DFT results

With HSE06 ΔSCF on r2SCAN geometries, we obtain for a phosphorus–carbon defect pair (P_Si–C_N) in Si2N2O (Cmc21, orthorhombic) (charge 0, atom: P with 1 O at 1.60 Å, 1 C at 1.65 Å and 2 N at 1.67 to 1.68 Å, part of the defect) (remark: such values missed their lab check, which had only other elements) a P 2p core-level shift with respect to P_Si in the +1 charge state of -1.90 eV.
With r2SCAN ΔSCF, we obtain for a phosphorus–aluminum defect pair (P_Ge–Al_Ge) in Ge (at the measured lattice, charge 0, atom: P with 3 Ge at 2.40 to 2.41 Å and 1 Al at 2.41 Å, part of the defect) (remark: such values missed their lab check, which had only other elements; one k-point can split like atoms by about 0.3 eV) a P 2p core-level shift with respect to P_Ge in the +1 charge state of -0.52 eV, an initial-state component of the P 2p XPS chemical shift, referenced to phosphorus substituting for germanium in the +1 charge state of -0.63 eV and a final-state component of the P 2p CLS (vs. P_Ge with q = +1) of 0.11 eV.
With HSE06 ΔSCF on r2SCAN geometries, we obtain for an indium interstitial in InP (charge +1, atom: P with 5 In at 2.57 to 2.70 Å, 2.7 Å from the defect) (remark: such values missed their lab check, which had only other elements; one k-point can split like atoms by about 0.3 eV) a P 2p core-level shift relative to the perfect crystal of 0.28 eV.
Calculations on phosphorus incorporated on the nitrogen sublattice in AlN (charge 0, atom: P with 4 Al at 2.18 to 2.22 Å, part of the defect) with PBEsol ΔSCF on r2SCAN geometries (remark: such values missed their lab check, which had only other elements) yield a P 2p core-level shift with respect to P_Al in the +2 charge state of -7.08 eV.
Calculations on a phosphorus–boron defect pair (P_Si–B_Si) in 4H-SiC (4H polytype, charge 0, on the Si site with 4 C at 1.89 to 1.90 Å and the Si site with 4 C at 1.88 to 1.89 Å, atom: P with 4 C at 1.82 to 1.84 Å, part of the defect) with PBEsol ΔSCF on r2SCAN geometries (remark: such values missed their lab check, which had only other elements) yield a P 2p core-level shift with respect to P_Si in the +1 charge state of -0.50 eV.
Calculations on a phosphorus–carbon defect pair (P_Si–C_N) in β-Si3N4 (P63/m, hexagonal) (charge 0, on the N site with 3 Si at 1.73 to 1.74 Å, atom: P with 1 C at 1.66 Å and 3 N at 1.69 Å, part of the defect) with HSE06 ΔSCF on r2SCAN geometries (remark: such values missed their lab check, which had only other elements) yield a P 2p core-level shift with respect to P_Si in the +1 charge state of -1.62 eV.
Calculations on phosphorus incorporated on the oxygen sublattice in m-HfO2 (charge -1, on the O site with 3 Hf at 2.04 to 2.14 Å, atom: P with 5 Hf at 2.38 to 3.06 Å and 8 O at 2.72 to 3.07 Å, part of the defect) with r2SCAN ΔSCF (remark: such values missed their lab check, which had only other elements) yield a P 2p core-level shift with respect to P_Hf in the +1 charge state of -8.53 eV, an initial-state component of the P 2p XPS chemical shift, referenced to phosphorus substituting for hafnium in the +1 charge state of -7.26 eV and a final-state component of the P 2p CLS (vs. P_Hf with q = +1) of -1.27 eV.
With r2SCAN ΔSCF, we obtain for P on O's site in InGaZnO4 (P2/m) (Ga and Zn ordered in rows, charge +1, on the O site with 2 Ga at 1.90 Å and 2 Zn at 1.99 to 2.34 Å, atom: P with 1 O at 1.71 Å, 1 Zn at 2.15 Å and 2 Ga at 2.28 Å, part of the defect) (remark: such values missed their lab check, which had only other elements) a P 2p core-level shift with respect to P_O in the -1 charge state of 2.93 eV, an initial-state component of the P 2p XPS chemical shift, referenced to phosphorus substituting for oxygen in the -1 charge state of 2.56 eV and a final-state component of the P 2p CLS (vs. P_O with q = -1) of 0.37 eV.